Simulation summary

According to optB88-vdW//rev-vdW-DF2, the reaction SiHBr* → SiBr* + H* on W(110) (remark: not checked against measurements) has a reaction energy relative to isolated adsorbed species, without coadsorbate interactions of -0.49 eV.